Simulation summary

* a-Al2O3 with a surface OH coverage of 7.2 per nm², reaction C8H11O2Si* + H2 → C8H12O2Si + H* at a full inhibitor layer of trimethoxy(phenyl)silane (bound by SiPh(OMe)3 + H* → SiC8H11O2* + CH4O; 1.8 per nm²), lateral cell area: 1.11 nm²: ωB97M-V//r2SCAN+rVV10 (remark: r2SCAN+rVV10 missed its lab check on layers' densities and losses; one patch of a glass that a learned potential made; the slab has a lower form) net reaction energy with reactants and products at infinite separation 2.44 eV
* clean Ru(0001), reaction C7H18NSi* + H2O → SiMe3(NEt2) + OH* at a full inhibitor layer of (diethylamino)trimethylsilane (bound by SiMe3(NEt2) → SiC7H18N* + ½ H2; 1.9 per nm²), supercell area 1.57 nm², p_gas = 10 Pa: transition-state theory on optB88-vdW//r2SCAN+rVV10 (remark: r2SCAN+rVV10 missed its lab check on layers' densities and losses; includes a rearrangement of the surface) Arrhenius activation energy of the reaction from the adsorbed state at 250 °C 0.62 eV, log10[k(250 °C)/s⁻¹] for the adsorbed precursor state reacting 5.8
* amorphous SiO2 with 4.1 OH per nm², tricarbonyl(trimethylenemethane)ruthenium adsorbed on a full inhibitor layer of (dimethylamino)dimethyl(3,3,3-trifluoropropyl)silane (bound by SiMe2(C2H4CF3)(NMe2) + H* → SiC5H10F3* + C2H7N; 2.1 per nm²), 1.45 nm² cell, gas at 10 Pa: transition-state theory on optB88-vdW//r2SCAN+rVV10 (remark: not checked against measurements; one patch of a glass that a learned potential made; the slab has a lower form; with estimated vibrations) log10 θeq of the intact molecule at 250 °C, neglecting reactions -6.4
* a-HfO2 with a surface OH coverage of 6.7 per nm², reaction O-H* + HfCp(OMe)3 → O-Hf(C5H5)(OMe)2* + MeOH (HfCp(OMe)3 = (cyclopentadienyl)trimethoxohafnium) at a full inhibitor layer of aniline (bound by aniline + OH* → C6H6N* + H2O; 4.2 per nm²), less one molecule per cell,, lateral cell area: 1.19 nm²: optB88-vdW//r2SCAN+rVV10 (remark: not checked against measurements; one patch of a glass that a learned potential made; the top may be a constrained point on the way into the layer) transition-state energy referenced to the reactants at infinite separation -0.58 eV, shift of the transition-state energy by the inhibitor, inhibited less uninhibited surface, each at its best site 1.28 eV
* clean Cu(100), reaction MoCl5 → MoCl4* + Cl* at a full inhibitor layer of (dimethylamino)trimethylsilane (bound by SiMe3(NMe2) → SiC5H14N* + ½ H2; 2.0 per nm²), less one molecule per cell,, supercell area 1.01 nm², p_gas = 10 Pa: transition-state theory on optB88-vdW//r2SCAN+rVV10 (remark: not checked against measurements; the product can fall back, so it assumes a further step that takes 1 s; with estimated vibrations) log10 of the site-normalized net reaction rate in s⁻¹ at 250 °C, with competing channels neglected -1.0, log10 of the site-normalized net reaction rate in s⁻¹ at 400 °C, with competing channels neglected -0.6, log10 of the site-normalized net reaction rate in s⁻¹ at 550 °C, with competing channels neglected -0.4
* amorphous Si3N4 with 4.3 NH2 and 4.3 NH per nm², carrying the product of N-H* + CoCp2 → N-Co(C5H5)* + CpH, reaction Co(C5H5)* + H2 → CoH* + CpH, lateral cell area: 1.16 nm²: r2SCAN+rVV10 (remark: one patch of a glass that a learned potential made; the precursor's own reaction is doubtful; the reference surface relaxed to a lower form; the slab has a lower form) q_Bader of the reacting Co atom at the transition state 0.81 e
* H-passivated Ge(100)-2×1 with each dimer atom bonded to one H, reaction Ge-H* + aniline → Ge-NHPh* + H2, lateral cell area: 1.28 nm²: r2SCAN+rVV10 (remark: not checked against measurements) reaction energy from the separated reactants to the adsorbed products -0.07 eV, net reaction energy with reactants and products at infinite separation -0.02 eV, energy required to desorb the gaseous product 0.05 eV
* cobalt (0001) with 100% of its fcc hollows filled by adsorbed H, reaction Ru(tmm)(CO)3 → Ru(tmm)(CO)2* + CO* (Ru(tmm)(CO)3 = tricarbonyl(trimethylenemethane)ruthenium), lateral cell area: 0.84 nm²: optB88-vdW//r2SCAN+rVV10 (remark: r2SCAN+rVV10 missed its lab check on barriers; a lower path may exist) activation barrier from the adsorbed state 2.12 eV, transition-state energy referenced to the reactants at infinite separation 1.53 eV
* W native oxide, modeled as a-WO3 with 4.1 OH/nm², MoCl5 adsorbed on a full inhibitor layer of ethanol (bound by EtOH + OH* → C2H5O* + H2O; 3.4 per nm²), less one molecule per cell,, lateral cell area: 1.46 nm²: transition-state theory on HSE06-D3(BJ)//r2SCAN+rVV10 (remark: not checked against measurements; one patch of a glass that a learned potential made; with estimated vibrations) molecular desorption activation energy from the local Arrhenius slope at 400 °C 1.07 eV, log10 k_des (k_des in s⁻¹) for desorption of the intact molecule at 250 °C 7.3, log10 k_des (k_des in s⁻¹) for desorption of the intact molecule at 400 °C 9.7, log10 k_des (k_des in s⁻¹) for desorption of the intact molecule at 550 °C 11.1
* clean W(110), triisobutylaluminium adsorbed on a full inhibitor layer of (dimethylamino)trimethylsilane (bound by SiMe3(NMe2) → SiC5H14N* + ½ H2; 2.0 per nm²), less one molecule per cell,, lateral cell area: 1.48 nm²: r2SCAN+rVV10 (remark: not checked against measurements) adsorption energy for molecular (undissociated) adsorption, negative if favourable -2.02 eV
* bare NiSi(010) surface, indexed in Pnma with b as the shortest axis, reaction Ru(EtCp)2 → Ru(EtCp)* + EtCp* (Ru(EtCp)2 = bis(ethylcyclopentadienyl)ruthenium) at a full inhibitor layer of (dimethylamino)trimethylsilane (bound by SiMe3(NMe2) → SiC5H14N* + ½ H2; 0.9 per nm²), lateral cell area: 1.13 nm²: r2SCAN+rVV10 (remark: not checked against measurements; from a constrained structure, not a true saddle; the slab has a lower form) transition-state energy referenced to the reactants at infinite separation 0.68 eV, activation barrier from the adsorbed state 1.85 eV, shift of the transition-state energy by the inhibitor, inhibited less uninhibited surface, each at its best site 2.56 eV
* bare tetragonal W2N(001), β-Mo2N-type, reaction Ru(EtCp)2 → C14H17Ru* + H* (by C-H scission, on the surface's metal atoms; Ru(EtCp)2 = bis(ethylcyclopentadienyl)ruthenium), supercell area 1.46 nm², p_gas = 10 Pa: transition-state theory on optB88-vdW//r2SCAN+rVV10 (remark: r2SCAN+rVV10 missed its lab check on sticking probabilities; crowded by its periodic images; its electronic state is in doubt; the adsorbed molecule has a nearly broken bond; the slab has a lower form) Arrhenius activation energy of the reaction from the adsorbed state at 250 °C 0.15 eV, log10[k(250 °C)/s⁻¹] for the adsorbed precursor state reacting 11.9
* dimerized Si(100)-(2×1) slab bearing one NH2 per dimer along one side of the row and one H per dimer along the other, MoO2Cl2 adsorbed, lateral cell area: 1.18 nm²: optB88-vdW//r2SCAN+rVV10 (remark: not checked against measurements) adsorption energy for molecular (undissociated) adsorption, negative if favourable -1.22 eV
* bare TaN(100) (cubic, distorted), reaction RuCpEt(CO)2 → Ru(C5H5)(CO)2* + Et* (RuCpEt(CO)2 = dicarbonyl(cyclopentadienyl)(ethyl)ruthenium), lateral cell area: 1.54 nm²: rev-vdW-DF2//r2SCAN+rVV10 (remark: r2SCAN+rVV10 missed its lab check on barriers; a structure isn't fully relaxed; its electronic state is in doubt; the ideal slab's distortion is peculiar to this cell) activation barrier from the adsorbed state 0.58 eV, transition-state energy referenced to the reactants at infinite separation -1.95 eV
* clean TiN(100), reaction Mo(CO)6 → Mo(CO)5* + CO* at a full inhibitor layer of 3-hexyne (bound by hexyne → C6H9* + ½ H2; 2.8 per nm²), lateral cell area: 1.78 nm²: r2SCAN+rVV10 (remark: not checked against measurements; from a constrained structure, not a true saddle; its electronic state is in doubt) activation barrier from the adsorbed state 1.18 eV
* wurtzite CoO(0001) with 5.7 bridging OH per nm² (a model of cobalt's native oxide), reaction O-H* + MoO2Cl2 → O-MoO2Cl* + HCl at a full inhibitor layer of aniline (bound by aniline + OH* → C6H6N* + H2O; 3.6 per nm²), 1.40 nm² cell, gas at 10 Pa: transition-state theory on r2SCAN+rVV10 (remark: not checked against measurements; with estimated vibrations) log10 of the first-order rate constant for desorption of the gaseous product in s⁻¹ at 400 °C 12.4, log10 of the reaction probability per surface collision at 400 °C 0.0